Computed values

| formula | system | method | remark | result |
|---|---|---|---|---|
| reaction dmpd* → CH3C(CH2)CC(CH2)CH3* + H* on Ru(10-11) | dmpd: 2,4-dimethylpentadienyl | harmonic transition-state theory on RPBE//rev-vdW-DF2 | - | lg(k_fwd/s⁻¹) at 200 °C 10.8; lg(k_fwd/s⁻¹) at 300 °C 11.2; lg(k_fwd/s⁻¹) at 400 °C 11.6; log10 of the reverse rate coefficient in s⁻¹ per surface site at 300 °C, for unit coverages of the reacting species 6.1 |
| SiCl2CH2CHCH2* dissociation into CH2CHCH2* and SiCl2* on the Ni/Si-terminated NiSi(111) surface | - | harmonic transition-state theory on RPBE//rev-vdW-DF2 | the saddle has no imaginary mode on a rigid slab | lg(k_fwd/s⁻¹) at 200 °C -2.2; lg(k_fwd/s⁻¹) at 300 °C 0.4; lg(k_fwd/s⁻¹) at 400 °C 2.3; log10 of the reverse rate coefficient in s⁻¹ per surface site at 300 °C, for unit coverages of the reacting species -4.3 |
| COOH* dissociation to CO2* + H* on the CoAl(110) surface exposing both Al and Co | - | harmonic transition-state theory on RPBE//rev-vdW-DF2 | - | lg(k_fwd/s⁻¹) at 200 °C 4.4; lg(k_fwd/s⁻¹) at 300 °C 5.9; lg(k_fwd/s⁻¹) at 400 °C 7.1; log10 of the reverse rate coefficient in s⁻¹ per surface site at 300 °C, for unit coverages of the reacting species 1.5 |
| surface step Si2H6* + Br* ⟶ SiH3SiH2* + HBr* on NbSi2(10-12) terminated by Si | - | harmonic transition-state theory on rev-vdW-DF2 | this method missed its lab check on barriers | log10 of the forward rate constant in s⁻¹ at 200 °C, per site at unit coverages -1.8; log10 of the forward rate constant in s⁻¹ at 300 °C, per site at unit coverages 0.9; log10 of the forward rate constant in s⁻¹ at 400 °C, per site at unit coverages 2.9; log10 of the reverse rate coefficient in s⁻¹ per surface site at 300 °C, for unit coverages of the reacting species 7.1 |
| the reaction CNH2* → CNH* + H* on Al-terminated γ-TiAl(110) | - | harmonic transition-state theory on rev-vdW-DF2 | this method missed its lab check on barriers | lg(k_fwd/s⁻¹) at 200 °C 2.2; lg(k_fwd/s⁻¹) at 300 °C 4.1; lg(k_fwd/s⁻¹) at 400 °C 5.5; log10 of the reverse rate coefficient in s⁻¹ per surface site at 300 °C, for unit coverages of the reacting species -0.2 |
| reaction MoCp(CO)2* → MoCp(CO)* + CO* on Mo(110) | - | harmonic transition-state theory on r2SCAN+rVV10//rev-vdW-DF2 | the same calculation in rev-vdW-DF2 missed its lab check on barriers | lg(k_fwd/s⁻¹) at 200 °C 2.9; lg(k_fwd/s⁻¹) at 300 °C 4.7; lg(k_fwd/s⁻¹) at 400 °C 5.9 |
| reaction Ir(EtCp)(chd)* → Ir(cyclo[C(CHCH3)CHCHCHCH])(chd)* + H* on Ir(111) precovered with 5.0 O per nm² | 1.61 nm² cell, chd: 1,3-cyclohexadiene | harmonic transition-state theory on optB88-vdW//rev-vdW-DF2 | the same calculation in rev-vdW-DF2 missed its lab check on clean surfaces' barriers; an adsorbed state may be short-lived; may be too fast, as any rise to the separated fragments isn't counted | lg(k_fwd/s⁻¹) at 200 °C 5.5; lg(k_fwd/s⁻¹) at 300 °C 6.8; lg(k_fwd/s⁻¹) at 400 °C 7.7 |
| the reaction CH3CH(CH3)NC(CH3)NC(CH2)CH3* + O* → CH3CH(CH2)NC(CH3)NC(CH2)CH3* + OH* on Cu(111) | - | harmonic transition-state theory on optB88-vdW//rev-vdW-DF2 | the same calculation in rev-vdW-DF2 missed its lab check on barriers | log10 of the forward rate constant in s⁻¹ at 200 °C, per site at unit coverages 1.0; log10 of the forward rate constant in s⁻¹ at 300 °C, per site at unit coverages 2.9; log10 of the forward rate constant in s⁻¹ at 400 °C, per site at unit coverages 4.3; log10 of the reverse rate coefficient in s⁻¹ per surface site at 300 °C, for unit coverages of the reacting species 4.1 |
| the reaction HN(CH3)2* → N(CH3)2* + H* on N-terminated ε-TaN(10-11) | - | harmonic transition-state theory on RPBE//rev-vdW-DF2 | - | lg(k_fwd/s⁻¹) at 200 °C 5.5; lg(k_fwd/s⁻¹) at 300 °C 6.8; lg(k_fwd/s⁻¹) at 400 °C 7.7; log10 of the reverse rate coefficient in s⁻¹ per surface site at 300 °C, for unit coverages of the reacting species -0.9; base-10 logarithm of the reactive sticking coefficient at 300 °C -1.1 |
| bond scission of adsorbed SiICH3 that gives CH3* and SiI* on the Si-terminated (110) surface of Mo3Si | - | harmonic transition-state theory on optB88-vdW//rev-vdW-DF2 | the same calculation in rev-vdW-DF2 missed its lab check on barriers | lg(k_fwd/s⁻¹) at 200 °C -2.2; lg(k_fwd/s⁻¹) at 300 °C 0.4; lg(k_fwd/s⁻¹) at 400 °C 2.2; log10 of the reverse rate coefficient in s⁻¹ per surface site at 300 °C, for unit coverages of the reacting species 3.3 |
| reaction CN* → C* + N* on Si-terminated PtSi(011) (axes b < a < c) | - | harmonic transition-state theory on rev-vdW-DF2 | this method missed its lab check on barriers; the surface itself rearranges; a much lower path may exist | lg(k_fwd/s⁻¹) at 200 °C -27.6; lg(k_fwd/s⁻¹) at 300 °C -20.8; lg(k_fwd/s⁻¹) at 400 °C -16.0; log10 of the reverse rate coefficient in s⁻¹ per surface site at 300 °C, for unit coverages of the reacting species 3.4 |
| the reaction Al(Me-amd)(CH3)2* → Al(CH3)2* + Me-amd* on Al/Sc-terminated Al3Sc(111) | Me-amd: N,N'-dimethylacetamidinate | harmonic transition-state theory on RPBE//rev-vdW-DF2 | the reactant is unbound in this method, so this means little | lg(k_fwd/s⁻¹) at 200 °C 6.1; lg(k_fwd/s⁻¹) at 300 °C 7.2; lg(k_fwd/s⁻¹) at 400 °C 8.0 |
| cyclo[CH(SiH)CHCHCHCH]* ⟶ (Cp)* + SiH* on NiSi2(111) with Si termination | - | harmonic transition-state theory on r2SCAN+rVV10//rev-vdW-DF2 | the same calculation in rev-vdW-DF2 missed its lab check on barriers | lg(k_fwd/s⁻¹) at 200 °C 8.3; lg(k_fwd/s⁻¹) at 300 °C 9.3; lg(k_fwd/s⁻¹) at 400 °C 10.1; log10 of the reverse rate coefficient in s⁻¹ per surface site at 300 °C, for unit coverages of the reacting species 10.3 |
| reaction of adsorbed NH3 with adsorbed F to give adsorbed NH2 and HF on the Si-terminated hexagonal MoSi2(10-11) surface | - | harmonic transition-state theory on RPBE//rev-vdW-DF2 | - | log10 of the forward rate constant in s⁻¹ at 200 °C, per site at unit coverages 0.8; log10 of the forward rate constant in s⁻¹ at 300 °C, per site at unit coverages 2.8; log10 of the forward rate constant in s⁻¹ at 400 °C, per site at unit coverages 4.3; log10 of the reverse rate coefficient in s⁻¹ per surface site at 300 °C, for unit coverages of the reacting species 7.1 |
| SiCl* dissociation to Cl* + Si* over Si-terminated TaSi2(10-12) | - | harmonic transition-state theory on rev-vdW-DF2 | this method missed its lab check on barriers; DFT didn't follow the whole path | lg(k_fwd/s⁻¹) at 200 °C 5.1; lg(k_fwd/s⁻¹) at 300 °C 6.3; lg(k_fwd/s⁻¹) at 400 °C 7.2; log10 of the reverse rate coefficient in s⁻¹ per surface site at 300 °C, for unit coverages of the reacting species 5.9 |
| the reaction CH3CH2CH2* → CH3CH2CH* + H* on Si-terminated C49-TiSi2(021) (axes a < c < b) | - | harmonic transition-state theory on r2SCAN+rVV10//rev-vdW-DF2 | the same calculation in rev-vdW-DF2 missed its lab check on barriers | lg(k_fwd/s⁻¹) at 200 °C 3.4; lg(k_fwd/s⁻¹) at 300 °C 5.0; lg(k_fwd/s⁻¹) at 400 °C 6.2; log10 of the reverse rate coefficient in s⁻¹ per surface site at 300 °C, for unit coverages of the reacting species 8.2 |
| SiClI* dissociation to SiI* + Cl* on the CoSi(100) surface exposing both Co and Si | - | harmonic transition-state theory on r2SCAN+rVV10//rev-vdW-DF2 | the same calculation in rev-vdW-DF2 missed its lab check on barriers; the slab's lower magnetic state isn't used | lg(k_fwd/s⁻¹) at 200 °C 9.4; lg(k_fwd/s⁻¹) at 300 °C 10.0; lg(k_fwd/s⁻¹) at 400 °C 10.3; log10 of the reverse rate coefficient in s⁻¹ per surface site at 300 °C, for unit coverages of the reacting species 9.4 |
| the reaction CH3CH(CH2)OH* → CH3C(CH2)OH* + H* on Ni(111) | - | harmonic transition-state theory on optB88-vdW//rev-vdW-DF2 | the same calculation in rev-vdW-DF2 missed its lab check on barriers | lg(k_fwd/s⁻¹) at 200 °C 9.1; lg(k_fwd/s⁻¹) at 300 °C 9.8; lg(k_fwd/s⁻¹) at 400 °C 10.2; log10 of the reverse rate coefficient in s⁻¹ per surface site at 300 °C, for unit coverages of the reacting species 6.1 |
| the reaction Ti(CH3)2Cp2* → Ti(CH3)2(Cp)* + (Cp)* on Al-terminated Al3Ti(110) | - | harmonic transition-state theory on optB88-vdW//rev-vdW-DF2 | the same calculation in rev-vdW-DF2 missed its lab check on barriers; it probably has a faster way to split; only an estimate, as no saddle converged | lg(k_fwd/s⁻¹) at 200 °C -4.6; lg(k_fwd/s⁻¹) at 300 °C -1.3; lg(k_fwd/s⁻¹) at 400 °C 1.1; log10 of the reverse rate coefficient in s⁻¹ per surface site at 300 °C, for unit coverages of the reacting species -4.9; base-10 logarithm of the reactive sticking coefficient at 300 °C -12.5 |
| bond scission of adsorbed SiH2N(CH3)2 that gives N(CH3)2* and SiH2* on the Si-terminated (110) surface of Mo5Si3 | - | harmonic transition-state theory on rev-vdW-DF2 | this method missed its lab check on barriers | lg(k_fwd/s⁻¹) at 200 °C 3.4; lg(k_fwd/s⁻¹) at 300 °C 5.0; lg(k_fwd/s⁻¹) at 400 °C 6.1; log10 of the reverse rate coefficient in s⁻¹ per surface site at 300 °C, for unit coverages of the reacting species 3.8 |
| the reaction MoCl4* → MoCl3* + Cl* on Mo/N-terminated β-Mo2N(001) | - | harmonic transition-state theory on optB88-vdW//rev-vdW-DF2 | the same calculation in rev-vdW-DF2 missed its lab check on barriers; it probably has a faster way to split | lg(k_fwd/s⁻¹) at 200 °C 5.7; lg(k_fwd/s⁻¹) at 300 °C 6.9; lg(k_fwd/s⁻¹) at 400 °C 7.8; log10 of the reverse rate coefficient in s⁻¹ per surface site at 300 °C, for unit coverages of the reacting species 8.8; base-10 logarithm of the reactive sticking coefficient at 300 °C 0.0 |
| the reaction Ti(N(CH3)2)2(NH)Cl2* → Ti(N(CH3)2)2(NH)Cl* + Cl* on N/Ti-terminated TiN(100) | - | harmonic transition-state theory on RPBE//rev-vdW-DF2 | - | lg(k_fwd/s⁻¹) at 200 °C 8.3; lg(k_fwd/s⁻¹) at 300 °C 9.1; lg(k_fwd/s⁻¹) at 400 °C 9.7; log10 of the reverse rate coefficient in s⁻¹ per surface site at 300 °C, for unit coverages of the reacting species 6.4 |
| the reaction cyclo[CH2CH2CH2CHCHCH]* → chd* + H* on Rh(211) | chd: 1,3-cyclohexadiene | harmonic transition-state theory on r2SCAN+rVV10//rev-vdW-DF2 | the same calculation in rev-vdW-DF2 missed its lab check on barriers; the slab's lower magnetic state isn't used | lg(k_fwd/s⁻¹) at 200 °C 11.1; lg(k_fwd/s⁻¹) at 300 °C 11.4; lg(k_fwd/s⁻¹) at 400 °C 11.6; log10 of the reverse rate coefficient in s⁻¹ per surface site at 300 °C, for unit coverages of the reacting species 6.7 |
| the reaction CCHCHCC* → CHCHC* + C2* on Al-terminated RuAl(100) | - | harmonic transition-state theory on optB88-vdW//rev-vdW-DF2 | the same calculation in rev-vdW-DF2 missed its lab check on barriers | lg(k_fwd/s⁻¹) at 200 °C 3.6; lg(k_fwd/s⁻¹) at 300 °C 5.4; lg(k_fwd/s⁻¹) at 400 °C 6.6; log10 of the reverse rate coefficient in s⁻¹ per surface site at 300 °C, for unit coverages of the reacting species 8.2 |
| the reaction cyclo[C(CCH)CCHCHCH]* → cyclo[C(C)CCHCHCH]* + CH* on Al/Ni-terminated NiAl(110) | - | harmonic transition-state theory on rev-vdW-DF2 | this method missed its lab check on barriers | lg(k_fwd/s⁻¹) at 200 °C -2.6; lg(k_fwd/s⁻¹) at 300 °C 0.1; lg(k_fwd/s⁻¹) at 400 °C 2.0; log10 of the reverse rate coefficient in s⁻¹ per surface site at 300 °C, for unit coverages of the reacting species 5.5 |
| elementary step Al(CH3)2Cl* + RhCl(PF3)2* → Al(CH3)2Cl2* + Rh(PF3)2* on Al/Rh-terminated RhAl(110) | - | harmonic transition-state theory on r2SCAN+rVV10//rev-vdW-DF2 | the same calculation in rev-vdW-DF2 missed its lab check on barriers; only an estimate, as no saddle converged; further bonds break past the saddle | log10 of the forward rate constant in s⁻¹ at 200 °C, per site at unit coverages -2.4; log10 of the forward rate constant in s⁻¹ at 300 °C, per site at unit coverages 0.3; log10 of the forward rate constant in s⁻¹ at 400 °C, per site at unit coverages 2.2; log10 of the reverse rate coefficient in s⁻¹ per surface site at 300 °C, for unit coverages of the reacting species -4.0 |
| the reaction Cu(P(CH3)3)(acac)* → Cu(P(CH3)3)* + acac* on Al-terminated θ-CuAl2(001) | acac: acetylacetonate | harmonic transition-state theory on rev-vdW-DF2 | this method missed its lab check on barriers; a bond is so stretched that an adsorbate may be little more than its pieces; the barrier may be too low, as DFT didn't follow the whole path | lg(k_fwd/s⁻¹) at 200 °C 10.7; lg(k_fwd/s⁻¹) at 300 °C 11.0; lg(k_fwd/s⁻¹) at 400 °C 11.3 |
| the reaction Si2Cl6* → SiCl2SiCl3* + Cl* on Si-terminated CoSi2(111) precovered with 2.7 Co per nm² | 1.12 nm² cell | harmonic transition-state theory on RPBE//rev-vdW-DF2 | DFT didn't follow the whole path; the saddle is mainly another motion than the bond's breaking; the reactant is unbound in this method, so this means little | lg(k_fwd/s⁻¹) at 200 °C 11.0; lg(k_fwd/s⁻¹) at 300 °C 11.2; lg(k_fwd/s⁻¹) at 400 °C 11.4 |
| Al(N(CH3)2)* dissociating to Al* + N(CH3)2* on IrAl(110) terminated by both Al and Ir | - | harmonic transition-state theory on rev-vdW-DF2 | this method missed its lab check on barriers | lg(k_fwd/s⁻¹) at 200 °C -2.2; lg(k_fwd/s⁻¹) at 300 °C 0.2; lg(k_fwd/s⁻¹) at 400 °C 1.8; log10 of the reverse rate coefficient in s⁻¹ per surface site at 300 °C, for unit coverages of the reacting species 9.1 |
| SiFI3* dissociation to SiI3* + F* on Ni-terminated δ-Ni2Si(100) (cell axes ordered b < a < c) | - | harmonic transition-state theory on rev-vdW-DF2 | this method missed its lab check on barriers; only an estimate, as no saddle converged; further bonds break past the saddle | lg(k_fwd/s⁻¹) at 200 °C 8.7; lg(k_fwd/s⁻¹) at 300 °C 9.5; lg(k_fwd/s⁻¹) at 400 °C 10.0; log10 of the reverse rate coefficient in s⁻¹ per surface site at 300 °C, for unit coverages of the reacting species 2.9; base-10 logarithm of the reactive sticking coefficient at 300 °C 0.0 |
| the reaction Co(CH2CHCH2)(CO)3* + O* → Co(CH2CHCH)(CO)3* + OH* on Co(0001) | - | harmonic transition-state theory on rev-vdW-DF2 | this method missed its lab check on barriers | log10 of the forward rate constant in s⁻¹ at 200 °C, per site at unit coverages 3.0; log10 of the forward rate constant in s⁻¹ at 300 °C, per site at unit coverages 4.8; log10 of the forward rate constant in s⁻¹ at 400 °C, per site at unit coverages 6.1; log10 of the reverse rate coefficient in s⁻¹ per surface site at 300 °C, for unit coverages of the reacting species 2.1 |